DFT results

1. a Si dangling bond (backed by two O and one Si) with added Br near the interface of SiO2 on Si(110), 1.4 Å into the amorphous SiO2 from interface 1: HISS (remark: one site in one model; shallow levels aren't counted; a lower structure may be missing) stable defect charge state q from VBM to CBM of Si 0.00 e
2. Si dangling bond (Si_3≡Si•) with added F near the HfSiO$_4$/Si(001) interface, depth 0.6 Å in the Si, lower (001) face against HfSiO$_4$, interface 2: HISS (remark: one site in one model; shallow levels aren't counted; a lower structure may be missing) stable defect charge state q from VBM to CBM of Si 0.00 e